Computed values

GaSe<sub>2</sub> [P1, no. 1], uniaxial strain ∥ [100]: +2.4%, transverse dimensions constant
functional: TASK
electron effective mass m*: 0.31 m₀

NaBaTiBiO6 [No. 216], +0.5% (001) biaxial strain
functional: r2SCAN
remark: doubtful
electron effective mass m*: 0.34 m₀

indium monosulfide [Pnnm, no. 58], uniaxial [100] strain of +1.5%
functional: HSE06
electron effective mass m*: 0.51 m₀
lab value: unstrained InS (orthorhombic, Pnnm): electron mass 0.4 m_e

ordered Mg<sub>0.125</sub>Zn<sub>0.875</sub>S<sub>0.625</sub>Se<sub>0.375</sub> [P3m1, no. 156]
functional: r2SCAN
electron effective mass m*: 0.18 m₀